Calculated properties

One impact of a neutral 25 eV He atom on Mo(110) without adsorbates (normal incidence, aimed 0.1 Å from the topmost Mo atom, impact parameters 0.10 Å to top-layer Mo and 1.47 Å to Mo lying 2.1 Å below the top, slab temperature 0 K, depth measured from the topmost host atom (negative above it)) was studied in r²SCAN molecular dynamics (remark: one trajectory, not a mean), where its shortest projectile–atom distance in the 11.8 fs snapshot equals 1.87 angstrom, its shortest projectile–atom distance in the 13.8 fs snapshot equals 2.57 angstrom and its shortest projectile–atom distance in the 15.9 fs snapshot equals 3.28 angstrom. One impact of a neutral 25 eV F atom on bare monoclinic HfO2(-111) (incident along the normal, aimed at a point 0.1 Å from the highest Hf atom, on a line that passes 1.69 Å from O at the top and 0.10 Å from Hf 0.9 Å below the top, slab at 0 K, depths below the host's highest atom, negative above it) was studied in r²SCAN molecular dynamics (remark: the pseudopotentials make the closest collision's repulsion too high; one trajectory, not a mean), where its shortest projectile–atom distance in the 23.9 fs snapshot equals 1.77 angstrom, its shortest projectile–atom distance in the 28.7 fs snapshot equals 2.34 angstrom, its shortest projectile–atom distance in the 33.6 fs snapshot equals 2.74 angstrom and its shortest projectile–atom distance in the 38.7 fs snapshot equals 3.18 angstrom. One impact of a neutral 50 eV Ar atom on α-cristobalite SiO$_2$(101), single-silanol coverage 4.9 OH/nm² (incident along the normal, aimed at a point 0.1 Å from the highest Si atom, on a line that passes 0.87 Å from O at the top and 1.68 Å from H 0.1 Å above the top, slab at 0 K, depths below the host's highest atom, negative above it) was studied in r²SCAN molecular dynamics (remark: one trajectory, not a mean), where its shortest projectile–atom distance in the 27.4 fs snapshot equals 1.59 angstrom, its shortest projectile–atom distance in the 37 fs snapshot equals 1.85 angstrom, its shortest projectile–atom distance in the 65.1 fs snapshot equals 3.07 angstrom, its shortest projectile–atom distance in the 91.9 fs snapshot equals 2.87 angstrom, its shortest projectile–atom distance in the 133.4 fs snapshot equals 2.97 angstrom and its shortest projectile–atom distance in the 161 fs snapshot equals 3.53 angstrom. Within r²SCAN molecular dynamics, one impact of a neutral 15 eV Ar atom on single-layer WS$_2$ (normal incidence, aimed 0.1 Å from the highest atom (S), path passing 0.10 Å from S at the top and 1.73 Å from W 1.6 Å below the top, slab at 0 K, depth below the host's highest atom (negative above)) (remark: one trajectory, not a mean) is found to have a shortest projectile–atom distance in the 1.3 fs snapshot of 3.74 angstrom, a shortest projectile–atom distance in the 8.9 fs snapshot of 3.09 angstrom, a shortest projectile–atom distance in the 16.7 fs snapshot of 2.46 angstrom, a shortest projectile–atom distance in the 25.1 fs snapshot of 1.91 angstrom, a shortest projectile–atom distance in the 29.4 fs snapshot of 1.80 angstrom and a shortest projectile–atom distance in the 58.5 fs snapshot of 2.49 angstrom. One impact of a neutral 50 eV Ar atom on p(2×2)-reconstructed clean Si(100) with buckled dimers (incident at 55° from the normal, on a line that passes 1.52 Å from Si 0.7 Å below the top and 1.34 Å from Si 1.4 Å below the top, slab at 0 K, depths below the host's highest atom, negative above it) was studied in r²SCAN molecular dynamics (remark: one trajectory, not a mean), where its shortest projectile–atom distance in the 290.8 fs snapshot equals 3.99 angstrom.